First-principles data

Formula, System, Theory, Remark, Result
"Si(100)-(2×1), with one F on each dimer atom", "etch step F2(g) → F (on a further Si and a further Si) + F (on the site's own Si), with the surface's Si-Si parted (the first reaction of F2 near the Si-Si back bond of (*Si)2SiF2; once the site has reacted with 1 F2), 1.18 nm² cell", r²SCAN+rVV10, the saddle may be that of another motion, zero-point correction to the activation barrier (from the adsorbed state) -0.01 eV; zero-point correction to the transition-state energy (relative to the separated reactants) 0.02 eV
4H-SiC(0001) with single-bilayer steps and hydrogen passivation everywhere but the reaction site, "reaction BH2* → BH* + H* (decomposition of an adsorbed fragment; the group's H moves to a surface C atom that is two bonds from its site) at two neighbouring atoms of a step's edge (C-BH2 and bare C), 2.62 nm² supercell", r²SCAN+rVV10, -, zero-point correction to the activation barrier -0.11 eV